DFT results

At the r2SCAN+rVV10 with HSE06 band edges level, α-Zn2SiO4(11-20) on tetragonal GeO2(100) shows a valence offset (film less substrate) of 0.64 eV and a conduction offset (film less substrate) of 1.75 eV.
At the r2SCAN+rVV10 with HSE06 band edges level, tetragonal Sr3Ti2O7(001) on tetragonal Ga2AsP(001) [zincblende (100)] shows a valence offset (film less substrate) of -2.67 eV and a conduction offset (film less substrate) of -0.98 eV.
According to r2SCAN+rVV10 with HSE06 band edges, orthorhombic Na3AgO2(110) on L-Mg2NF(001) has a valence offset (film less substrate) of 0.83 eV and a conduction offset (film less substrate) of -0.54 eV.
According to r2SCAN+rVV10 with HSE06 band edges, cubic ZnSe(110) on M'-GdTaO4(001) (remark: 4f levels left out) has a valence offset (film less substrate) of 2.82 eV and a conduction offset (film less substrate) of -0.44 eV.
When the interface of GaN with TiO2 is measured, the valence band offset is 0.09 eV (GaN's edge is the higher, oxidised Ti film, XPS) and the conduction band offset is 0.34 eV (GaN's edge is the higher, oxidised Ti film, XPS). At the r2SCAN+rVV10 with HSE06 band edges level, I41/amd TiO2(101) on F-43m GaN(110) shows a valence offset (film less substrate) of -1.71 eV and a conduction offset (film less substrate) of -1.12 eV.
According to r2SCAN+rVV10 with HSE06 band edges, orthorhombic RuSb2(010) on tetragonal GeO2(110) has a valence offset (film less substrate) of 3.31 eV and a conduction offset (film less substrate) of 0.08 eV.
Measurements on the interface of GaAs with Ga0.5In0.5P find a conduction band offset of 0.03 eV (Ga0.5In0.5P's edge is the higher, lattice-matched). Measurements on the interface of GaAs with In0.5Ga0.5P find a valence band offset of 0.29 eV (GaAs's edge is the higher). According to r2SCAN+rVV10 with dielectric-dependent hybrid r2SCAN band edges, cubic GaAs(110) on tetragonal InGaP2(112) [zincblende (110)], lattice match 2 (remark: not checked against measurements) has a valence offset (film less substrate) of 0.38 eV and a conduction offset (film less substrate) of -0.16 eV.
At the r2SCAN+rVV10 with HSE06 band edges level, rhombohedral YOF(0001) on cubic Cs2PbCl6(111) shows a valence offset (film less substrate) of 0.44 eV and a conduction offset (film less substrate) of 4.67 eV.
According to r2SCAN+rVV10 with HSE06 band edges, pyrochlore La2Zr2O7(110) on c-BN(110) has a valence offset (film less substrate) of -0.91 eV and a conduction offset (film less substrate) of -1.15 eV.
At the r2SCAN+rVV10 with HSE06 band edges level, cubic HfO2(111) on cubic InSb(111)A shows a valence offset (film less substrate) of -4.16 eV and a conduction offset (film less substrate) of 1.18 eV.
At the r2SCAN+rVV10 with HSE06 band edges level, tetragonal CdZnTe2(100) [zincblende (110)] on wurtz-stannite AgCd2GaS4(100) shows a valence offset (film less substrate) of 0.98 eV and a conduction offset (film less substrate) of 0.28 eV.
At the r2SCAN+rVV10 with HSE06 band edges level, rhombohedral RbLuSe2(10-14) on rhombohedral MgPdF6(11-20) shows a valence offset (film less substrate) of 3.41 eV and a conduction offset (film less substrate) of 1.83 eV.
At the r2SCAN+rVV10 with HSE06 band edges level, orthorhombic SrN6(113) on orthorhombic Gd3NbO7(111) (remark: 4f levels left out) shows a valence offset (film less substrate) of 0.93 eV and a conduction offset (film less substrate) of 1.59 eV.
According to hybrid DFT (HSE06), cubic AlAs(110) on tetragonal AlGaAs2(112) [zincblende (110)], lattice match 4 (remark: this method missed its lab check) has a valence offset (film less substrate) of -0.25 eV and a conduction offset (film less substrate) of -0.04 eV.
According to r2SCAN+rVV10 with HSE06 band edges, Fm-3m CaTe(100) on P42/nmc ZrO2(001) has a valence offset (film less substrate) of 3.90 eV and a conduction offset (film less substrate) of 0.24 eV.
According to r2SCAN+rVV10 with dielectric-dependent hybrid r2SCAN band edges, cubic GaSb(110) on tetragonal CdSnAs2(110) (remark: not checked against measurements) has a valence offset (film less substrate) of 0.51 eV and a conduction offset (film less substrate) of 0.89 eV.